Simulation summary

Q: What does PBEsol on r2SCAN geometries give for one impact of a neutral 50 eV Ar atom on clean (110) surface of molybdenum (75° off-normal incidence, aimed along a line 1.83 Å from one top-layer Mo atom and 1.43 Å from another, substrate temperature 0 K, at the instant of maximum force on the projectile) (remark: not checked against measurements; one trajectory, not a mean)?
A: The E_pot relative to the resting slab plus the isolated projectile is 3.17 eV.

Q: What does HSE06 give for a pair made of a C substitutional on N and a N vacancy in c-boron nitride (charge -1, spin 1/2, about Cs symmetry, nucleus: B with 3 N at 1.53 to 1.60 Å, with the most spin) (remark: in a test radical the isotropic part was over 25% off the all-electron value)?
A: The a_iso(¹¹B) is 193 MHz and the axial part b of the boron-11 hyperfine tensor (where A∥ = a + 2b) is 20.5 MHz.

Task: estimate the PBEsol result for the band of the bend of NH bonded to two Si (the higher in wavenumber of 2 such; one mode per cell) at the reacting site after the step Ru(dmbd)(CO)3 → Ru(dmbd)(CO)2* + CO (dmbd = 2,3-dimethylbutadiene) on β-Si3N4(0001) with 6.0 NH2 and 6.0 NH per nm² (1.5 nm² cell) (remark: such values missed their lab check in r2SCAN+rVV10; the product may have lower forms).
Answer: ν̃_harm 1152 cm^-1

Q: What does PBEsol on r2SCAN+rVV10 geometries give for an unsupported 3-cation-layer HfO2 (011) slab cleaved from the centrosymmetric orthorhombic Pbcn phase (indexing cell: 4.9 × 5.7 × 5.2 Å, adsorbates: none) (remark: not checked against measurements; it may have no barrier to the lower form; only metastable)?
A: The specific surface energy (mean of both faces) is 1.84 J/m², the total energy relative to the bulk m-phase (P21/c) is 1580.4 meV per cation and the absolute value of the vacuum-level discontinuity across the film is 0.14 eV.

Task: estimate the HSE06 result for a Rh substitutional on Ti in rutile (titanium dioxide) (charge 0, spin 1/2, about C2h symmetry, nucleus: O with 3 Ti at 1.94 to 1.98 Å, 4.08 Å from the atom with the most spin, mean of 4 alike, the lower in isotropic coupling's size of 2 such).
Answer: ¹⁷O HFC principal value Aii (lowest in magnitude) 0.10 MHz, ¹⁷O HFC principal value Aii (second largest in magnitude) 0.12 MHz, ¹⁷O HFC principal value Aii (greatest in magnitude) -1.73 MHz and core correction A1c to the ¹⁷O Fermi-contact hyperfine coupling 0.41 MHz

Task: estimate the rev-vdW-DF2 result for the band of the symmetric Ru-O stretch of O bonded to In and three Ru (mixed with the O-In stretch of In bonded to two C and O; one mode per cell) at the reacting site after the step InMe3 → InMe2* + Me* on (2×2)-O/Ru(0001), 0.25 ML in hcp hollow sites (in-plane cell area of 1.0 nm²) (remark: such values missed their lab check in r2SCAN+rVV10; the product may have lower forms).
Answer: ν̃_harm 540 cm^-1

Q: What does ωB97M-V//ωB97X-D3(BJ) give for the gas-phase reaction Cr(CO)5(PF3)⁻ → Cr(CO)5 + PF3⁻ (remark: not checked against measurements)?
A: The D(0 K) is 2.49 eV.

Task: estimate the HSE06 result for O-deficient site (V_O) with added S close to the a-SiO2/a-InGaZnO4 interface (0.3 angstroms inside the SiO2 (amorphous) from interface 1) (remark: one site in one model; not checked against measurements).
Answer: binding energy of S relative to a free S atom (positive if bound), charge state +1 before and after binding 2.70 eV and binding energy of S relative to a free S atom (positive if bound), charge state 0 before and after binding 4.15 eV

Task: estimate the HSE06 result for carbon at an interstitial site near the interface of nitrided SiO2 with the polar basal faces of 4H-SiC (5.4 Å into the 4H-SiC from interface 2, the C face, (000-1), of 4H-SiC against nitrided SiO2, bonded to 1 C + 2 Si at charge +2, bonded to 4 Si at charge -2) (remark: one site in one model; the defect moves or rebonds away from this site; its depth differs with its charge).
Answer: total spin magnetic moment (q = -2) 0.00 Bohr magnetons, shortest interatomic distance from the C atom to a bonded neighbour, Si, charge state -2 1.793 angstrom and intrinsic atomic orbital (IAO) partial charge of C in charge state -2 -1.08 e

Task: estimate the RPBE on r2SCAN geometries result for vacancy-mediated migration of Sc in zirconium carbide (space group Fm-3m, #225) (Zr-site substitutional–vacancy pair, vacancy also on the Zr site) (remark: not checked against measurements; a lower path may be missing; activation energies built on it missed their lab check).
Answer: barrier to long-range 3D migration 5.28 eV and highest saddle-point energy for solute jumps, relative to the most stable solute–vacancy pair 4.08 eV

Task: estimate the r2SCAN+rVV10 result for the etch step (*O)3Si(NH2) + H2O(g) → (*O)2Si(NH2)(OH) + *OH (H2O breaking the Si-O back bond) on α-cristobalite SiO2(101) surface with 4.9 NH2 groups per nm² (simulation cell of 1.63 nm²) (remark: the surface is metastable, as it has a lower form).
Answer: interatomic distance between the newly bonded Si and O atoms in the product 1.65 angstrom and interatomic distance between the newly bonded O and H atoms in the product 0.98 angstrom

Q: What does r2SCAN+rVV10 give for antipolar orthorhombic (Pbca) ZrO2 with V on 6.25% of the cation sites and N on 3.12% of the anion sites (stress-free, one quasi-random Zr30V2O62N2 cell)?
A: The effective coordination number of vanadium is 2.9, the average bond length of V is 1.801 angstrom, the effective coordination number of zirconium is 6.8, the average bond length of Zr is 2.147 angstrom, the effective coordination number of oxygen is 3.4 and the average bond length of O is 2.140 angstrom.

Task: estimate the optB86b-vdW on r2SCAN geometries result for vacancy-mediated migration of Os in rhodium aluminide (space group Pm-3m, #221) (Rh-site substitutional–vacancy pair, vacancy also on the Rh site) (remark: not checked against measurements; activation energies built on it missed their lab check).
Answer: barrier to long-range 3D migration 4.40 eV and highest saddle-point energy for solute jumps, relative to the most stable solute–vacancy pair 4.40 eV

Task: estimate the HSE06 on r2SCAN geometries result for an O atom (bonded to 3 Ga; 2.17 Å from the defect) at interstitial H (charge +1; as a hydroxyl; nearest metals Ga at 2.4 Å, Ga at 2.5 Å, Ga at 3.0 Å, Ga at 3.1 Å and Ga at 3.2 Å) in Ga2O3 in the amorphous phase (remark: such values missed their lab check; a learned potential made the glass; the sign means little, as η is near 1).
Answer: NQCC C_Q for ¹⁷O -4.81 MHz

Q: What does HSE06 give for Na on Mg's site in MgZnSe2 (space group P-4m2) (an ordered alloy)?
A: The Na–Se nearest-neighbour bond length for charge +1 is 2.71 angstrom and the Δr(Na) from the lattice site, q = +1 is 1.92 angstrom.

Q: What does r2SCAN molecular dynamics give for a recoiling As atom in aluminum arsenide (space group F-43m, #216) (PKA coordinated by 4 Al, 144-atom supercell, 0 K, recoil direction [0.32 -0.48 1], 26° from the direction to a bonded neighbor, impact parameter 1.1 Å with the Al atom 2.2 Å ahead, single trajectory, PKA energy 18.8 eV)?
A: The PKA displacement magnitude Δr(t = 59.64 fs) is 2.62 angstrom, the PKA displacement magnitude Δr(t = 90.49 fs) is 3.36 angstrom, the PKA displacement magnitude Δr(t = 134.32 fs) is 3.85 angstrom, the PKA displacement magnitude Δr(t = 202.5 fs) is 4.10 angstrom, the PKA displacement magnitude Δr(t = 299.89 fs) is 3.19 angstrom and the PKA displacement magnitude Δr(t = 450.99 fs) is 0.36 angstrom.